{"formula": "fluorinated monoclinic HfO2(-111), with 18.3 F per nm²", "case": "band of the Hf-F stretch of F bonded to two Hf (mixed with the skeletal bend at Hf bonded to four F and three O; skeletal bend at Hf bonded to three F and four O; the lower in wavenumber of 2 such; 3 modes per cell), cell area 1.3 nm²", "xc": "r2SCAN+rVV10", "remark": "less sure, as it couples to atoms that were held", "proportion of the band due to the named motion [%]": 32}
{"formula": "otherwise H-covered Si(110)", "case": "band of the bend of OH bonded to Si (mixed with the Si-O stretch of OH bonded to Si; motion of the slab's own bonds; one mode per cell) at the reacting site after the step H2O(g) → OH* + H* (at two bonded surface atoms (bare Si and bare Si)), 1.3 nm² cell", "xc": "r2SCAN+rVV10", "remark": "the product may have lower forms", "proportion of the band due to the named motion [%]": 48}
{"formula": "hydroxylated (101) face of α-cristobalite SiO2 with 4.9 OH nm⁻² present as single silanols", "case": "band of the bend of OH bonded to Si (mixed with the Si-O stretch of OH bonded to Si; motion of the slab's own bonds; the higher in wavenumber of 2 such; one mode per cell) at the reacting site before the step O-SiMe3* + [AlMe2(OiPr)]2 → O-Al2Me3(OiPr)2* + SiMe4 (earlier: SiMe3(NMe2) binds at O-H and loses NMe2 as HNMe2), cell area 1.6 nm²", "xc": "r2SCAN+rVV10", "proportion of the band due to the named motion [%]": 44}
{"formula": "β-Si3N4(0001) surface terminated with 6.0 NH2 and 6.0 NH per nm²", "case": "band of the rock of NH2 bonded to Si (mixed with the bend of NH bonded to two Si; the lower in wavenumber of 2 such; one mode per cell) at the reacting site before the step N-MoF5* + NH3 → N-MoF4(NH2)* + HF (earlier: MoF6 binds at N-H and loses F as HF; one surface proton had also moved), cell area 1.5 nm²", "xc": "r2SCAN+rVV10", "proportion of the band due to the named motion [%]": 63}
{"formula": "clean (0001) surface of ruthenium", "case": "band of the skeletal bend at N bonded to two C, Ru and Ti (2 modes per cell) at the reacting site after the step Ti(NMe2)4 → Ti(NMe2)3* + NMe2*, cell area 1.0 nm²", "xc": "r2SCAN+rVV10", "remark": "the product may have lower forms", "proportion of the band due to the named motion [%]": 41}